transition-state theory on rev-vdW-DF2//r2SCAN+rVV10 run on amorphous SiO2 with 4.1 OH per nm², MoF6 adsorbed on a full inhibitor layer of ethanol (bound by EtOH + OH* → C2H5O* + H2O; 3.4 per nm²), less one molecule per cell,, 1.45 nm² cell, gas at 10 Pa (remark: not checked against measurements; one patch of a glass that a learned potential made; the slab has a lower form; with estimated vibrations) finished: log10 of the equilibrium fractional coverage by the intact molecule at 400 °C, ignoring reactions = -10.3